A Co substitutional on C (Co$_\text{C}$) in 4H-CSi in P6$_{3}$mc (4H structure, cobalt shifted off the quasicubic carbon site to an interstitial-like position next to the vacancy, charge state -1) was studied in HSE06 hybrid DFT (remark: from a small supercell, whose images affect the defect strongly), where its distance from Co to Si (the 7th nearest Si among the neighbors of Co and of its starting site) equals 3.44 Å and its stretching force constant between Co and Si (the 7th nearest Si among the neighbors of Co and of its starting site) equals 0.1 eV/Å².

Within HSE06 hybrid DFT, Co at a substitutional site (Co$_\text{Si}$) in Si (q = +1) (remark: from a small supercell, whose images affect the defect strongly) is found to have a distance from Co to Si (the 4 nearest Si) of 2.27 Å and a stretching force constant between Co and Si (the 4 nearest Si) of 6.9 eV/Å².